Computed values

## In-Ga-Zn oxide (amorphous, 1:1:4 metal atomic ratio), H atom (neighbours Zn at 1.71 Å (which has 3 O), Zn at 1.75 Å (3 O), In at 2.30 Å (2 O); nearest O at 2.82 and 2.95 Å) at an O vacancy holding one H (charge 0; as H on metal; the missing O was bonded to 1 In and 2 Zn; nearest metals Zn at 1.8 Å, Zn at 1.9 Å, In at 2.5 Å, Zn at 2.8 Å and In at 3.0 Å)
HSE06 on r2SCAN geometries results
remark: not checked against measurements; a learned potential made the glass; this form is never the stable one in HSE06
¹H isotropic hyperfine coupling constant: 89 MHz
principal value of A(¹H) with the smallest magnitude: 85.0 MHz
¹H hyperfine interaction along the principal axis of second-strongest coupling: 86.0 MHz
¹H A-tensor principal value (largest by absolute value): 96.0 MHz

## amorphous Ga-Zn-O with Ga:Zn = 1:1, H atom (neighbours Zn at 1.67 Å (which has 3 O), Zn at 1.82 Å (3 O); nearest O at 2.52 and 2.82 Å) at an O vacancy holding one H (charge 0; as H on metal; the missing O was bonded to 1 Ga and 3 Zn; nearest metals Zn at 1.8 Å, Zn at 1.9 Å, Ga at 1.9 Å, Ga at 2.9 Å and Zn at 3.0 Å)
HSE06 on r2SCAN geometries results
remark: not checked against measurements; a learned potential made the glass; it may ionize in a larger cell; this form is never the stable one in HSE06
¹H isotropic hyperfine coupling constant: 157 MHz
principal value of A(¹H) with the smallest magnitude: 152 MHz
¹H hyperfine interaction along the principal axis of second-strongest coupling: 154 MHz
¹H A-tensor principal value (largest by absolute value): 166 MHz

## In-Ga-Zn oxide (amorphous, 1:4:1 metal atomic ratio), H atom (neighbours Ga at 1.60 Å (which has 3 O), In at 2.06 Å (5 O); nearest O at 2.66 and 2.69 Å) at an O vacancy holding one H (charge 0; as H on metal; the missing O was bonded to 1 In and 2 Ga; nearest metals Ga at 1.7 Å, In at 2.2 Å, Ga at 2.9 Å, Ga at 3.2 Å and Ga at 3.6 Å)
HSE06 on r2SCAN geometries results
remark: not checked against measurements; a learned potential made the glass; it may ionize in a larger cell; this form is never the stable one in HSE06
¹H isotropic hyperfine coupling constant: 3.3 MHz
principal value of A(¹H) with the smallest magnitude: 2.1 MHz
¹H hyperfine interaction along the principal axis of second-strongest coupling: 2.4 MHz
¹H A-tensor principal value (largest by absolute value): 5.3 MHz

## InGaZnO4 in the amorphous phase, H atom (neighbours Zn at 1.72 Å (which has 3 O), In at 1.99 Å (5 O); nearest O at 2.60 and 2.85 Å) at an O vacancy holding one H (charge 0; as H on metal; the missing O was bonded to 3 In and 1 Zn; nearest metals Zn at 1.8 Å, In at 2.2 Å, In at 2.4 Å, In at 2.4 Å and Ga at 3.7 Å)
LAK on r2SCAN geometries results
remark: not checked against measurements; a learned potential made the glass; it may ionize in a larger cell; this form is never the stable one in HSE06
¹H isotropic hyperfine coupling constant: 87 MHz
principal value of A(¹H) with the smallest magnitude: 81.0 MHz
¹H hyperfine interaction along the principal axis of second-strongest coupling: 82.0 MHz
¹H A-tensor principal value (largest by absolute value): 99.0 MHz